m-hafnium oxide, La incorporated on the Hf sublattice adjacent to Y incorporated on the Hf sublattice (La_Hf–Y_Hf), charge -1, spin 1/2, about C1 symmetry, nucleus: Hf with 7 O at 2.01 to 2.33 Å, 2.06 Å from the atom with the most spin by PBEsol on HSE06 geometries (remark: this charge is never the stable one) -> Voronoi spin population of the atom -0.010 electrons